Simulation summary

When cubic PtAl<sub>2</sub> in Fm-3m (CaF2-type lattice under a superposed hydrostatic pressure of 8 GPa, sheared in the (001) plane in the [110] direction, other stresses relaxed, referenced to the compressed state) is calculated with r2SCAN (remark: past the first instability in r2SCAN), the bond length d of the most stretched Al–Al pair at a shear strain of 10.5% is 3.064 Å, the bond length d of the most stretched Al–Al pair at a shear strain of 14% is 3.135 Å, the bond length d of the most stretched Al–Al pair at a shear strain of 17.5% is 3.215 Å, the bond length d of the most stretched Al–Al pair at a shear strain of 21% is 3.295 Å, the bond length d of the most stretched Al–Al pair at a shear strain of 24.5% is 3.382 Å and the bond length d of the most stretched Al–Al pair at a shear strain of 28% is 3.472 Å.
When tetragonal CuAl<sub>2</sub> in I4/mcm (C16, tension ∥ [110], all other σ<sub>ij</sub> = 0) is calculated with r2SCAN (remark: the structure may change to another form before the highest stress; past the first instability in r2SCAN), the separation of the neighboring aluminum atoms pulled apart most under tensile loading to 27.5% strain is 3.466 Å.